{"formula": "orthorhombic TiAs2", "sg": "Pnnm", "case": "structure optimized with r2SCAN, axes chosen so that b > a > c", "xc": "r2SCAN+SOC", "Sharvin conductance per unit area through the (001) plane [×10¹⁵ S/m²]": 0.118, "Sharvin conductance per unit area through the (100) plane [×10¹⁵ S/m²]": 0.0793, "Sharvin conductance per unit area through the (010) plane [×10¹⁵ S/m²]": 0.150, "Sharvin conductance per unit area through the (110) plane [×10¹⁵ S/m²]": 0.106, "Sharvin conductance per unit area through the (101) plane [×10¹⁵ S/m²]": 0.117, "Sharvin conductance per unit area through the (011) plane [×10¹⁵ S/m²]": 0.122}
{"formula": "hexagonal ZrTe", "sg": "P-6m2", "case": "structure optimized with r2SCAN", "xc": "GGA-PBEsol", "remark": "its Fermi surface is small, so slight doping could change this greatly", "Sharvin conductance per unit area through the (0001) plane [×10¹⁵ S/m²]": 0.0444, "Sharvin conductance per unit area through the (10-10) plane [×10¹⁵ S/m²]": 0.0419, "Sharvin conductance per unit area through the (11-20) plane [×10¹⁵ S/m²]": 0.0421, "Sharvin conductance per unit area through the (10-11) plane [×10¹⁵ S/m²]": 0.0466}
{"formula": "orthorhombic LaMg2Pd", "sg": "Cmcm", "case": "r²SCAN geometry, a < c < b setting", "xc": "GGA-PBEsol", "Sharvin conductance per unit area through the (111) plane [×10¹⁵ S/m²]": 0.430}
{"formula": "Nb2GaC MAX phase", "case": "structure optimized with r2SCAN", "xc": "LAK", "Sharvin conductance per unit area through the (0001) plane [×10¹⁵ S/m²]": 0.338, "Sharvin conductance per unit area through the (10-10) plane [×10¹⁵ S/m²]": 0.644, "Sharvin conductance per unit area through the (11-20) plane [×10¹⁵ S/m²]": 0.645, "Sharvin conductance per unit area through the (10-11) plane [×10¹⁵ S/m²]": 0.638}
{"formula": "orthorhombic BaIn", "sg": "Cmcm", "case": "structure optimized with r2SCAN, axes chosen so that b > a > c", "xc": "GGA-PBEsol", "Sharvin conductance per unit area through the (001) plane [×10¹⁵ S/m²]": 0.135, "Sharvin conductance per unit area through the (100) plane [×10¹⁵ S/m²]": 0.148, "Sharvin conductance per unit area through the (010) plane [×10¹⁵ S/m²]": 0.132, "Sharvin conductance per unit area through the (110) plane [×10¹⁵ S/m²]": 0.149, "Sharvin conductance per unit area through the (101) plane [×10¹⁵ S/m²]": 0.149, "Sharvin conductance per unit area through the (011) plane [×10¹⁵ S/m²]": 0.137}
{"formula": "MoBe12", "sg": "I4/mmm", "case": "r2SCAN structure", "xc": "r²SCAN", "Sharvin conductance per unit area through the (001) plane [×10¹⁵ S/m²]": 0.428, "Sharvin conductance per unit area through the (100) plane [×10¹⁵ S/m²]": 0.302, "Sharvin conductance per unit area through the (110) plane [×10¹⁵ S/m²]": 0.315, "Sharvin conductance per unit area through the (101) plane [×10¹⁵ S/m²]": 0.401, "Sharvin conductance per unit area through the (111) plane [×10¹⁵ S/m²]": 0.385}
{"formula": "hexagonal In2Bi", "sg": "P63/mmc", "case": "structure optimized with r2SCAN", "xc": "GGA-PBEsol", "remark": "without dispersion, so weakly bound layers or chains may lie too far apart", "Sharvin conductance per unit area through the (0001) plane [×10¹⁵ S/m²]": 0.541, "Sharvin conductance per unit area through the (10-10) plane [×10¹⁵ S/m²]": 0.543, "Sharvin conductance per unit area through the (11-20) plane [×10¹⁵ S/m²]": 0.568, "Sharvin conductance per unit area through the (10-11) plane [×10¹⁵ S/m²]": 0.585}
{"formula": "orthorhombic LiIr3", "sg": "Imm2", "case": "r²SCAN geometry, a < c < b setting", "xc": "r2SCAN+SOC", "Sharvin conductance per unit area through the (111) plane [×10¹⁵ S/m²]": 1.02}
{"formula": "Pd5InSe", "sg": "P4/mmm", "case": "r2SCAN structure", "xc": "r2SCAN+SOC", "Sharvin conductance per unit area through the (001) plane [×10¹⁵ S/m²]": 0.373, "Sharvin conductance per unit area through the (100) plane [×10¹⁵ S/m²]": 0.354, "Sharvin conductance per unit area through the (110) plane [×10¹⁵ S/m²]": 0.398, "Sharvin conductance per unit area through the (101) plane [×10¹⁵ S/m²]": 0.386, "Sharvin conductance per unit area through the (111) plane [×10¹⁵ S/m²]": 0.400}
{"formula": "orthorhombic Y3Ru", "sg": "Pnma", "case": "structure optimized with r2SCAN, axes chosen so that b > a > c", "xc": "GGA-PBEsol", "Sharvin conductance per unit area through the (111) plane [×10¹⁵ S/m²]": 0.213}
{"formula": "VIr3", "sg": "Pm-3m", "case": "r2SCAN structure", "xc": "LAK", "Sharvin conductance per unit area through the (001) plane [×10¹⁵ S/m²]": 0.688, "Sharvin conductance per unit area through the (110) plane [×10¹⁵ S/m²]": 0.665, "Sharvin conductance per unit area through the (111) plane [×10¹⁵ S/m²]": 0.680}
{"formula": "orthorhombic YIrSi", "sg": "Pnma", "case": "geometry optimized at the r²SCAN level, axis convention b < a < c", "xc": "r2SCAN+SOC", "Sharvin conductance per unit area through the (111) plane [×10¹⁵ S/m²]": 0.270}
{"formula": "hexagonal ScRh6P4", "sg": "P-6", "case": "structure optimized with r2SCAN", "xc": "HSE", "Sharvin conductance per unit area through the (0001) plane [×10¹⁵ S/m²]": 0.328, "Sharvin conductance per unit area through the (10-10) plane [×10¹⁵ S/m²]": 0.126, "Sharvin conductance per unit area through the (11-20) plane [×10¹⁵ S/m²]": 0.131, "Sharvin conductance per unit area through the (10-11) plane [×10¹⁵ S/m²]": 0.285}
{"formula": "Mg2Ni3Si Laves phase", "case": "structure optimized with r2SCAN", "xc": "r²SCAN", "Sharvin conductance per unit area through the (0001) plane [×10¹⁵ S/m²]": 0.678, "Sharvin conductance per unit area through the (10-10) plane [×10¹⁵ S/m²]": 0.344, "Sharvin conductance per unit area through the (11-20) plane [×10¹⁵ S/m²]": 0.336, "Sharvin conductance per unit area through the (10-11) plane [×10¹⁵ S/m²]": 0.361}
{"formula": "cubic Cs2AgAuCl6", "sg": "Fm-3m", "case": "structure optimized with r2SCAN", "xc": "LAK", "remark": "without dispersion, so weakly bound layers or chains may lie too far apart", "Sharvin conductance per unit area through the (001) plane [×10¹⁵ S/m²]": 0.176, "Sharvin conductance per unit area through the (110) plane [×10¹⁵ S/m²]": 0.200, "Sharvin conductance per unit area through the (111) plane [×10¹⁵ S/m²]": 0.200}
{"formula": "orthorhombic ScNiGa2", "sg": "Cmcm", "case": "r²SCAN geometry, a < c < b setting", "xc": "r2SCAN+SOC", "Sharvin conductance per unit area through the (111) plane [×10¹⁵ S/m²]": 0.537}
{"formula": "orthorhombic Sr3Al2Ge2", "sg": "Immm", "case": "crystal structure from r²SCAN, cell edges a, b, c in order of increasing length", "xc": "r²SCAN", "Sharvin conductance per unit area through the (001) plane [×10¹⁵ S/m²]": 0.0454, "Sharvin conductance per unit area through the (100) plane [×10¹⁵ S/m²]": 0.232, "Sharvin conductance per unit area through the (010) plane [×10¹⁵ S/m²]": 0.176, "Sharvin conductance per unit area through the (110) plane [×10¹⁵ S/m²]": 0.223, "Sharvin conductance per unit area through the (101) plane [×10¹⁵ S/m²]": 0.227, "Sharvin conductance per unit area through the (011) plane [×10¹⁵ S/m²]": 0.172}
{"formula": "orthorhombic LuPtAl", "sg": "Pnma", "case": "geometry optimized at the r²SCAN level, axis convention b < a < c", "xc": "GGA-PBEsol", "Sharvin conductance per unit area through the (111) plane [×10¹⁵ S/m²]": 0.435}
{"formula": "hexagonal TaSi2", "xc": "RPBE", "remark": "not checked against measurements", "Sharvin conductance per unit area through the (0001) plane [×10¹⁵ S/m²]": 0.345, "Sharvin conductance per unit area through the (10-10) plane [×10¹⁵ S/m²]": 0.360, "Sharvin conductance per unit area through the (11-20) plane [×10¹⁵ S/m²]": 0.375, "Sharvin conductance per unit area through the (10-11) plane [×10¹⁵ S/m²]": 0.385, "ballistic conductance per area, mean over all planes [×10¹⁵ S/m²]": 0.378}
{"formula": "A15 Ta3Sb", "case": "structure optimized with r2SCAN", "xc": "LAK", "Sharvin conductance per unit area through the (001) plane [×10¹⁵ S/m²]": 0.235, "Sharvin conductance per unit area through the (110) plane [×10¹⁵ S/m²]": 0.245, "Sharvin conductance per unit area through the (111) plane [×10¹⁵ S/m²]": 0.252}
{"formula": "tetragonal ScSn2", "sg": "I41/amd", "case": "structure optimized with r2SCAN", "xc": "r2SCAN+SOC", "Sharvin conductance per unit area through the (001) plane [×10¹⁵ S/m²]": 0.265, "Sharvin conductance per unit area through the (100) plane [×10¹⁵ S/m²]": 0.516, "Sharvin conductance per unit area through the (110) plane [×10¹⁵ S/m²]": 0.495, "Sharvin conductance per unit area through the (101) plane [×10¹⁵ S/m²]": 0.513, "Sharvin conductance per unit area through the (111) plane [×10¹⁵ S/m²]": 0.494}
{"formula": "D022 Al3Hf", "case": "structure optimized with r2SCAN", "xc": "LAK", "Sharvin conductance per unit area through the (001) plane [×10¹⁵ S/m²]": 0.474, "Sharvin conductance per unit area through the (100) plane [×10¹⁵ S/m²]": 0.522, "Sharvin conductance per unit area through the (110) plane [×10¹⁵ S/m²]": 0.467, "Sharvin conductance per unit area through the (101) plane [×10¹⁵ S/m²]": 0.516, "Sharvin conductance per unit area through the (111) plane [×10¹⁵ S/m²]": 0.476}
{"formula": "tetragonal Nb3Si", "sg": "I-4", "case": "structure optimized with r2SCAN", "xc": "GGA-PBEsol", "Sharvin conductance per unit area through the (001) plane [×10¹⁵ S/m²]": 0.203, "Sharvin conductance per unit area through the (100) plane [×10¹⁵ S/m²]": 0.242, "Sharvin conductance per unit area through the (110) plane [×10¹⁵ S/m²]": 0.242, "Sharvin conductance per unit area through the (101) plane [×10¹⁵ S/m²]": 0.219, "Sharvin conductance per unit area through the (111) plane [×10¹⁵ S/m²]": 0.224}
{"formula": "hexagonal LuCd2", "sg": "P6/mmm", "case": "structure optimized with r2SCAN", "xc": "LAK", "remark": "the lattice has imaginary phonons at 295 K in one or more functionals", "Sharvin conductance per unit area through the (0001) plane [×10¹⁵ S/m²]": 0.820, "Sharvin conductance per unit area through the (10-10) plane [×10¹⁵ S/m²]": 0.587, "Sharvin conductance per unit area through the (11-20) plane [×10¹⁵ S/m²]": 0.604, "Sharvin conductance per unit area through the (10-11) plane [×10¹⁵ S/m²]": 0.791}
{"formula": "tetragonal Pt5InAs", "sg": "P4/mmm", "case": "structure optimized with r2SCAN", "xc": "r²SCAN", "Sharvin conductance per unit area through the (001) plane [×10¹⁵ S/m²]": 0.208, "Sharvin conductance per unit area through the (100) plane [×10¹⁵ S/m²]": 0.163, "Sharvin conductance per unit area through the (110) plane [×10¹⁵ S/m²]": 0.167, "Sharvin conductance per unit area through the (101) plane [×10¹⁵ S/m²]": 0.178, "Sharvin conductance per unit area through the (111) plane [×10¹⁵ S/m²]": 0.172}
{"formula": "tetragonal Li2AgSn2", "sg": "I41/amd", "case": "structure optimized with r2SCAN", "xc": "LAK", "Sharvin conductance per unit area through the (001) plane [×10¹⁵ S/m²]": 0.259, "Sharvin conductance per unit area through the (100) plane [×10¹⁵ S/m²]": 0.370, "Sharvin conductance per unit area through the (110) plane [×10¹⁵ S/m²]": 0.350, "Sharvin conductance per unit area through the (101) plane [×10¹⁵ S/m²]": 0.370, "Sharvin conductance per unit area through the (111) plane [×10¹⁵ S/m²]": 0.350}
{"formula": "CaF2-type CoSi2", "xc": "LAK", "remark": "not checked against measurements", "Sharvin conductance per unit area through the (001) plane [×10¹⁵ S/m²]": 0.781, "Sharvin conductance per unit area through the (110) plane [×10¹⁵ S/m²]": 0.794, "Sharvin conductance per unit area through the (111) plane [×10¹⁵ S/m²]": 0.819, "ballistic conductance per area, mean over all planes [×10¹⁵ S/m²]": 0.798}
{"formula": "hexagonal Nb7Ru6B8", "sg": "P6/m", "case": "structure optimized with r2SCAN", "xc": "r²SCAN", "Sharvin conductance per unit area through the (0001) plane [×10¹⁵ S/m²]": 0.472, "Sharvin conductance per unit area through the (10-10) plane [×10¹⁵ S/m²]": 0.218, "Sharvin conductance per unit area through the (11-20) plane [×10¹⁵ S/m²]": 0.215, "Sharvin conductance per unit area through the (10-11) plane [×10¹⁵ S/m²]": 0.452}
{"formula": "NaPd3H2", "sg": "Cmmm", "case": "r2SCAN structure, axes c < a < b", "xc": "LAK", "Sharvin conductance per unit area through the (111) plane [×10¹⁵ S/m²]": 0.557}
{"formula": "rhombohedral In3Te4", "sg": "R-3m", "case": "structure optimized with r2SCAN", "xc": "r2SCAN+SOC", "remark": "without dispersion, so weakly bound layers or chains may lie too far apart", "Sharvin conductance per unit area through the (0001) plane [×10¹⁵ S/m²]": 0.0706, "Sharvin conductance per unit area through the (10-10) plane [×10¹⁵ S/m²]": 0.215, "Sharvin conductance per unit area through the (11-20) plane [×10¹⁵ S/m²]": 0.213, "Sharvin conductance per unit area through the (10-11) plane [×10¹⁵ S/m²]": 0.214}
{"formula": "half-Heusler LiInSn", "case": "structure optimized with r2SCAN", "xc": "r2SCAN+SOC", "remark": "its Fermi surface is small, so slight doping could change this greatly", "Sharvin conductance per unit area through the (001) plane [×10¹⁵ S/m²]": 0.0384, "Sharvin conductance per unit area through the (110) plane [×10¹⁵ S/m²]": 0.0390, "Sharvin conductance per unit area through the (111) plane [×10¹⁵ S/m²]": 0.0383}
{"formula": "half-Heusler MgPdSb", "xc": "r2SCAN+SOC", "remark": "not checked against measurements", "Sharvin conductance per unit area through the (001) plane [×10¹⁵ S/m²]": 0.621, "Sharvin conductance per unit area through the (110) plane [×10¹⁵ S/m²]": 0.619, "Sharvin conductance per unit area through the (111) plane [×10¹⁵ S/m²]": 0.656, "ballistic conductance per area, mean over all planes [×10¹⁵ S/m²]": 0.633}